Calculated properties

formula, symmetry, method, result
TiNbGaN, "P-6m2, hexagonal", r²SCAN, titanium 3d density of states at the Fermi energy per eV per titanium atom 1.04; niobium 4d density of states at the Fermi energy per eV per niobium atom 0.89; gallium 4s density of states at the Fermi energy per eV per gallium atom 0.036; gallium 4p density of states at the Fermi energy per eV per gallium atom 0.15; nitrogen 2p density of states at the Fermi energy per eV per nitrogen atom 0.099
NbSb, "P213, cubic", r²SCAN, number of electrons in occupied 4d states per Nb atom 4.5; barycentre of the filled part of the Nb 4d band referenced to the Fermi energy -2.49 eV; number of electrons in occupied 5s states per Sb atom 1.5; barycentre of the filled part of the Sb 5s band referenced to the Fermi energy -10.45 eV; number of electrons in occupied 5p states per Sb atom 3.3; barycentre of the filled part of the Sb 5p band referenced to the Fermi energy -4.14 eV
ZrV2B6, "P6/mmm, hexagonal", r²SCAN, formation enthalpy -0.78 eV/atom
Ba6ZnGa2, "Immm, orthorhombic", r²SCAN, magnetic moment per atom 0.02 Bohr magnetons per atom
ZnAl2SiO6, "C2/c, monoclinic", r²SCAN, B_0 56 GPa
BaCuIn2Sn, "I4mm, tetragonal", r²SCAN, unscreened Drude ħω_p 4.44 eV; minimum unscreened ħω_p over polarizations 3.25 eV; lowest plasmon frequency 11.44 eV; α_s (opaque sample) 42 %; T_lum (film thickness 10 nm) 19 %; spectral width of the indefinite-permittivity range 0.00 eV
C12H17FN2O3, "P-1, triclinic", r²SCAN with spin–orbit coupling, r2SCAN gap with SOC 3.18 eV
Y12Pd6Al, "Im-3, cubic", r²SCAN, mean atoms-in-molecules (AIM) charge on Y 1.27 e; mean atoms-in-molecules (AIM) charge on Pd -2.01 e; mean atoms-in-molecules (AIM) charge on Al -2.58 e
LaAl4Am3O12, "C2, monoclinic", HSE, calculated band-gap energy 2.70 eV
La2RhIrAs2O2, "P-4m2, tetragonal", r²SCAN, ħω_p 3.15 eV; r.m.s. Fermi speed 4.31 ×10⁵ m/s; figure of merit ρ_0λ 23.1 ×10⁻¹⁶ Ω m²; lowest free-carrier plasma energy 0.50 eV; highest plasma frequency ω_p in any direction 3.84 eV; resistivity × MFP along the best axis 15.6 ×10⁻¹⁶ Ω m²
FePt2Au, "R-3m, rhombohedral", r²SCAN, volume 15.3 Å³/atom
LiAgCeBr6, "P-31c, trigonal", HSE, calculated band-gap energy 1.98 eV